Simulation summary

Within LAK on r2SCAN geometries, an In atom (with a share of the trapped electrons; neighbours O at 2.06, 2.10, 2.24 and 2.60 Å; nearest metal In at 2.78 Å; 4.71 Å from the defect) at interstitial H (charge -1; as a hydroxyl; nearest metals Zn at 2.3 Å, Zn at 2.6 Å, In at 2.9 Å, In at 3.0 Å and In at 3.3 Å) in reduced-density amorphous InGaZnO4 (ρ = 5.24 g cm⁻³) (remark: such values missed their lab check, which had only other elements; a learned potential made the glass; metals trap two of the electrons, and in HSE06 such forms are almost never as stable as charge +1; the sign means little, as η is near 1) is found to have a quadrupole coupling C_Q of ¹¹⁵In of -233 MHz and a field-gradient asymmetry η of 0.93.

Zn on the B site in cubic BAs was studied in DD-RSH-CAM (remark: this charge state isn't settled), where its distance from the Zn atom to its nearest neighbour, As (charge +1) equals 2.24 Å, its displacement of the Zn atom from the lattice site (charge +1) equals 0.04 Å, its distance from the Zn atom to its nearest neighbour, As (charge 0) equals 2.25 Å, its displacement of the Zn atom from the lattice site (charge 0) equals 0.03 Å, its distance from the Zn atom to its nearest neighbour, As (charge -1) equals 2.25 Å and its displacement of the Zn atom from the lattice site (charge -1) equals 0.02 Å.

Within DD-r2SCAN, Cl on C's site next to a vacancy of C in 4H-SiC [P63mc] (on the quasi-cubic site of C and the quasi-cubic site of C, net spin 0 μB at charge +3 and 1 μB at charge +2, in a metastable form at charge +3) (remark: such barriers missed their lab check, and real ones can be far lower) is found to have a Marcus capture barrier (electron capture at charge +3) of 1.39 eV, a classical capture barrier from the configuration-coordinate curves (hole capture at charge +2) of 0.13 eV and a Marcus capture barrier (hole capture at charge +2) of 0.08 eV.

Within ωB97X-D3(BJ), gaseous Mo(C4H6)(CO)2⁺ (doublet, cation of: (butadiene)dicarbonylmolybdenum) (remark: a ground state's spin is unsure) is found to have a Hirshfeld charge on the Mo atom of 0.63 e, a Hirshfeld charge on the butadiene ligand of 0.22 e, a least positive Hirshfeld charge on one carbonyl ligand of 0.04 e, a most positive Hirshfeld charge on one carbonyl ligand of 0.12 e, a Hirshfeld spin population on the Mo atom of 0.84 and a Hirshfeld spin population on the butadiene ligand of 0.03.

Within B3LYP-D4/C-PCM, the first transition state of Al-Sb bond breaking in the aqueous etching of AlSb by HF (modeled with the Al(OH)2(H2O)-SbH2 cluster) (3 further explicit waters, etchant at 1 mol/L, a path on which the metal first binds the new group; at this point: Al-F forms and H transfer) is found to have a Al-Sb distance (bond to the leaving group) of 2.688 Å, a magnitude of the imaginary frequency of 59 cm-1, a Al-F distance (forming bond) of 2.450 Å and an angle between the forming bond and the bond to the leaving group of 85 degrees.

tetragonal (P42/nmc) Hf0.5Zr0.5O2 co-doped with La on 6.25% and Ga on 6.25% of the cation sites, with compensating vacancies on 3.12% of the O sites (cell and ions relaxed to zero stress, single Hf14Zr14La2Ga2O62 SQS cell) was studied in hybrid DFT (HSE06) (remark: not checked against measurements; the tetragonal cell is distorted, and is tetragonal only on average), where its shortest edge of the pseudocubic cell equals 5.098 Å, its middle edge of the pseudocubic cell equals 5.134 Å and its longest edge of the pseudocubic cell equals 5.176 Å.

Within DFT-LDA, Zn/Hf co-substituted wurtzite AlN with cation-site fractions of 16.7% Zn and 16.7% Hf (fully relaxed, single Al32Zn8Hf8N48 SQS, single domain) (remark: not checked against measurements) is found to have a piezoelectric constant e33 of 2.32 C/m², a piezoelectric constant e31 of -0.72 C/m², a piezoelectric constant e15 of -0.34 C/m² and a piezoelectric constant e31,f of a clamped film of -1.90 C/m².

Al3Sc [Pm-3m, cubic] (L12-ordered, fully relaxed [110] tensile test) was studied in DFT (r2SCAN), where its transverse strain (along [001], at 1% tensile strain) equals -0.2 %, its transverse strain (along [001], at 2.5% tensile strain) equals -0.4 %, its transverse strain (along [001], at 5% tensile strain) equals -0.9 %, its transverse strain (along [001], at 7.5% tensile strain) equals -1.6 %, its transverse strain (along [001], at 10% tensile strain) equals -2.6 % and its transverse strain (along [001], at 12.5% tensile strain) equals -3.5 %.

Within harmonic transition-state theory on RPBE//rev-vdW-DF2, the reaction SiF2N(CH3)2* → SiFN(CH3)2* + F* on Ni-terminated δ-Ni2Si(100) (axes b < a < c) is found to have a log10 of the forward rate constant in s⁻¹ (200 °C) of -0.1, a log10 of the forward rate constant in s⁻¹ (300 °C) of 2.1, a log10 of the forward rate constant in s⁻¹ (400 °C) of 3.6 and a log10 of the backward rate constant in s⁻¹ (300 °C, per site at unit coverages) of 8.3.

Within HSE06//r2SCAN+rVV10, the reaction S(surface) + HCl(g) + 1/2 H2(g) → Cl(surface) + H2S(g) on 2D MoS2 (one monolayer thick) after swapping 2.9 S atoms per square nanometre for Cl (1.40 nm² supercell) (remark: not checked against measurements) is found to have a mean reaction energy (from zero up to this coverage) of 1.72 eV and a mean reaction energy (from 1.4 per nm² up to this coverage) of 1.71 eV.

hydroxylated wurtzite ZnO(0001) bearing 5.6 μ-OH per nm², after F replaced 1.8 OH per nm² (1.08 nm² supercell) was studied in r2SCAN+rVV10 (remark: the polar slab has an unscreened field), where its mean Bader charge (added F bonded to 3 Zn) equals -0.80 e and its mean F-Zn bond length (added F bonded to 3 Zn) equals 2.189 Å.

Within PBEsol ΔSCF on HSE06 geometries, a Si atom (bonded to 1 H at 1.47 Å, 2 O at 1.62 to 1.75 Å and 1 Si at 2.32 Å; bonded to the added H; 0.2 Å into the Si from the interface) at interstitial H (charge +1; 0.4 Å into the amorphous SiO2 from the interface) in a stack of SiO2 on Si(001) under 1.5% biaxial tension (remark: atoms' shifts narrowly missed their lab check; one small model of the interface; includes a wider rearrangement of the stack; the frozen core made Si's shifts 12% too large in test molecules) is found to have a core-level Si 2p binding-energy shift (relative to the mean line inside the Si without the defect) of 2.43 eV, an initial-state part of the Si 2p shift (relative to the mean line inside the Si without the defect) of 1.39 eV and a final-state (screening) part of the Si 2p shift (relative to the mean line inside the Si without the defect) of 1.04 eV.

Within RPBE, the V_Ir–Al_Ir center in Ir (at the lowest point of the migration energy curve) (remark: the same calculation in PBEsol missed its lab check) is found to have a lowest principal value of the elastic dipole (positive if it expands the crystal) of -12.3 eV, a middle principal value of the elastic dipole (positive if it expands the crystal) of -11.9 eV and a highest principal value of the elastic dipole (positive if it expands the crystal) of -10.9 eV.

Within DFT (r2SCAN), an O atom (bonded to 2 In and 1 Ga; 2.56 Å from the defect) at an O vacancy holding one H (charge +1; as H on metal; the missing O was bonded to 3 In; nearest metals In at 2.0 Å, In at 2.3 Å, In at 2.4 Å, In at 3.1 Å and In at 3.6 Å) in amorphous In-Ga-Zn oxide (In:Ga:Zn = 10:1:1) (remark: not checked against measurements; a learned potential made the glass; without the cell's charged background, about 0.2 eV higher per unit of positive charge; with the core hole its sign may differ) is found to have an initial-state O 1s binding-energy shift (relative to its element's mean in the defect-free film) of 0.45 eV and an initial-state O 1s binding-energy shift (relative to the same atom without the defect) of 0.28 eV.

the reaction C2H6* → C2H5* + H* on Ru(10-11) was studied in RPBE//rev-vdW-DF2, where its energy of the transition state relative to the gas-phase reactant equals 0.94 eV.

Ruddlesden-Popper Sr2TiO4 with 2 Al for Ti and 1 O vacancy in 4 formula units (lowest arrangement found, stress-free, space group Cmmm) was studied in r2SCAN+rVV10 (remark: not checked against measurements), where its mean bond length of Sr equals 2.631 Å, its shortest bond of Sr equals 2.436 Å, its effective coordination number of Sr equals 8, its largest displacement of Sr from its ideal site equals 0.10 Å, its mean bond length of Al equals 1.860 Å and its shortest bond of Al equals 1.759 Å.

polar orthorhombic (Pca21) HfO2 with Ba on 3.12% of the cation sites and compensating vacancies on 1.56% of the O sites (stress-free, one quasi-random Hf31BaO63 cell) was studied in r2SCAN+rVV10, where its mean Bader charge of Ba equals 1.53 e, its mean Bader charge of Hf equals 2.73 e and its mean Bader charge of O equals -1.37 e.

InP (F-43m) with Te on 6.25% of the P sites (1.2×10²¹ cm⁻³) (periodic array of neutral dopants, at the undoped r2SCAN+rVV10 lattice) was studied in DFT (r2SCAN) (remark: the same calculation in HSE06 missed its lab check), where its change from spin-orbit coupling in the optical effective mass (undoped host with as many electrons in rigid bands) equals 0.0 %.

gaseous RhMeCl (name: chloro(methyl)rhodium) was studied in r2SCAN-D4//ωB97X-D3(BJ) (remark: not checked against measurements), where its vertical ionization energy equals 8.57 eV, its adiabatic ionization energy equals 8.48 eV, its vertical electron affinity equals 1.55 eV, its adiabatic electron affinity equals 2.04 eV and its anion vertical detachment energy equals 2.55 eV.

Within binary-encounter-Bethe (BEB) theory on Hartree-Fock orbitals with an ωB97M-V threshold, gaseous CuCl(py) (name: chloro(pyridine)copper) (remark: not checked against measurements; its ionization threshold is unsure; Hartree-Fock's electronic state may differ from DFT's) is found to have a peak total electron-impact ionization cross section of 17.5 Å² and an electron energy at the peak of the ionization cross section of 84 eV.

Within DFT (r2SCAN), the Σ3 [1-10] asymmetric tilt grain boundary with boundary planes (77-8) and (-1-14) in bcc Ta (remark: not checked against measurements; the work of separation may be too high; may not be converged) is found to have a work of separation of 5.36 J/m².

a single Rh adatom at an A-type step on Rh(111) with Bi in every other edge site was studied in transition-state theory on PBEsol (remark: the same calculation in r2SCAN+rVV10 missed its lab check on barriers; the adatom is metastable, as it's lower once it enters or rearranges the surface; the added element's arrangement is assumed), where its rate per path of descending the step by a hop (25 °C) equals 4.6e-10 s⁻¹, its rate per path of descending the step by a hop (100 °C) equals 1e-05 s⁻¹, its rate per path of descending the step by a hop (250 °C) equals 0.89 s⁻¹ and its rate per path of descending the step by a hop (400 °C) equals 490 s⁻¹.

CO* on Co/Si-terminated CoSi2(110) was studied in RPBE//rev-vdW-DF2 (remark: the same calculation in rev-vdW-DF2 missed its lab check), where its adsorption energy (negative if bound) equals -1.39 eV and its formation energy (against CH4(g), H2O(g) and H2(g)) equals 1.33 eV.

Within DFT (r2SCAN), the H_i–Mg_Hf center in HfZrO4 [Pc, monoclinic] (chemically ordered alloy, most stable configuration at every charge state) (remark: not checked against measurements) is found to have a relaxation volume (charge -1, Fermi level at the valence band top) of 1.9 Å³, a relaxation volume (charge -1, Fermi level at the conduction band bottom) of -0.2 Å³, a slope of the formation energy with tensile biaxial strain in the (001) plane (charge -1, Fermi level at the valence band top) of -2 meV/% and a slope of the formation energy with tensile strain under uniaxial stress along [100] (charge -1, Fermi level at the valence band top) of 16 meV/%.

Within LAK on r2SCAN geometries, a Ga atom (neighbours O at 1.84, 1.85 and 1.90 Å; H at 1.53 Å; nearest metal Ga at 2.83 Å; 1.53 Å from the defect) at an O vacancy holding one H (charge -1; as H on metal; the missing O was bonded to 3 Ga; nearest metals Ga at 1.6 Å, Ga at 1.8 Å, Ga at 2.1 Å, Ga at 3.4 Å and Ga at 3.6 Å) in amorphous In-Ga-Zn oxide (In:Ga:Zn = 1:3:2) (remark: such values missed their lab check; a learned potential made the glass; metals trap two of the electrons, and in HSE06 such forms are almost never as stable as charge +1) is found to have a quadrupole coupling C_Q of ⁷¹Ga of -29.5 MHz and a field-gradient asymmetry η of 0.71.

C_i near the SiO2/4H-SiC(11-20) interface (interface 1, 0.9 Å inside the a-SiO2, the +2 charge state binding to 1 C and 2 Si, the -2 state to 1 C and 2 Si) was studied in hybrid DFT (HSE06) (remark: one site in one model; includes a wider rearrangement of the stack; this method missed its lab check; includes rebonding), where its vertical level above valence band of 4H-SiC (charge +1 to 0) equals 1.79 eV, its relaxation energy after the vertical transition (charge +1 to 0) equals 0.90 eV, its vertical level above valence band of 4H-SiC (charge 0 to +1) equals -0.03 eV, its relaxation energy after the vertical transition (charge 0 to +1) equals 0.92 eV and its mass-weighted displacement ΔQ between the charge states (+1/0) equals 15.7 amu^½ Å.

Within DFT (r2SCAN), a Bi_Hf center in monoclinic HfO2 (charge +1, atom: Hf with 7 O at 2.04 to 2.28 Å, 3.5 Å from the defect) is found to have a Bader charge of Hf (ground state) of 2.66 e and a change in the Bader charge of Hf (from the perfect crystal) of 0.01 e.

The reaction N-H* + RuCp2 → N-Ru(C5H5)* + CpH (RuCp2 = bis(cyclopentadienyl)ruthenium) on AlN(0001), with NH2 on three in four of the top Al atoms and NH3 on the rest (1.00 nm² cell) was studied in r2SCAN+rVV10 (remark: the polar slab has an unscreened field), where its length of the new Ru-N bond in the product equals 2.21 Å.

Within DFT (r2SCAN), the I2 stacking fault on (0001) in GaN [P63mc, hexagonal] (εxx = εyy = −2% with x and y in the plane, one per 47 Å in a periodic cell) (remark: not checked against measurements) is found to have a theoretical band gap narrowing of 0.042 eV, a valence band edge relative to the perfect crystal's of 0.019 eV and a conduction band edge relative to the perfect crystal's of -0.024 eV.

Within CCSD(T)//ωB97X-D3(BJ), the gas-phase dissociative ionization e⁻ + GeMe3(NH2) → GeMe2(NH2) + CH3⁺ + 2 e⁻ (remark: not checked against measurements) is found to have a thermochemical threshold energy at 0 K of 13.19 eV.

Within r2SCAN+rVV10, a C atom (in C9H16HfN2; bonded to 2 H and N) of the adsorbed product of the step O-Hf(C5H5)(NMe2)2* + H → O-Hf(C5H5)(NMe2)(NMeCH2)* + H2 (earlier: HfCp(NMe2)3 binds at O-H and loses NMe2 as HNMe2) on OH-terminated α-cristobalite SiO2(101) bearing 4.9 single Si–OH groups per square nanometer (coverage = 0.61/nm2) (remark: the product may have lower forms) is found to have a bond length C-H of 1.08 Å, a bond length C-N of 1.36 Å and a height above the adsorbate-free surface's top heavy atom of 3.0 Å.

Pb2BiAuTe2S3 [Pmmn, orthorhombic] (crystal structure from r2SCAN, cell edges a, c, b in order of increasing length) was studied in DFT (r2SCAN) (remark: without dispersion, so weakly bound layers or chains may lie too far apart), where its ballistic conductance per area (across the (001) plane) equals 0.00452 ×10¹⁵ S/m², its ballistic conductance per area (across the (100) plane) equals 0.108 ×10¹⁵ S/m², its ballistic conductance per area (across the (010) plane) equals 0.0898 ×10¹⁵ S/m², its ballistic conductance per area (across the (110) plane) equals 0.112 ×10¹⁵ S/m², its ballistic conductance per area (across the (101) plane) equals 0.0990 ×10¹⁵ S/m² and its ballistic conductance per area (across the (011) plane) equals 0.0549 ×10¹⁵ S/m².